Simulation summary

[r2SCAN] Eu1 I2 in #62: net magnetic moment μ = 2.3 Bohr magnetons per atom
[HSE03] Fe1 Ga5 Ru4 in #123, (110)-oriented surface, 8.4-Å-thick slab: net magnetic moment μ = 0.4 Bohr magnetons per atom
[HSE06] Co2 Ni1 Pd1 in #187, (11-20)-oriented surface, 7.7-Å-thick slab: net magnetic moment μ = 1.3 Bohr magnetons per atom
[HSE06] Br6 Cs2 Mn1 Sr1 in #164: net magnetic moment μ = 0.5 Bohr magnetons per atom
[PBEsol] Mn2GeSe4 in I-42m, (101) surface, 5.1 Å film (remark: not the ground state): net magnetic moment μ = 1.4 Bohr magnetons per atom
[r2SCAN] K2NaCrH6 in Fm-3m, (110) surface, 5.7 Å film: net magnetic moment μ = 0.3 Bohr magnetons per atom
[HSE06] I1 La1 Ni1 O6 in #149, (11-20)-oriented surface, 5.2-Å-thick slab: net magnetic moment μ = 0.2 Bohr magnetons per atom
[OFR2] L21 FeCo2In: net magnetic moment μ = 1.3 Bohr magnetons per atom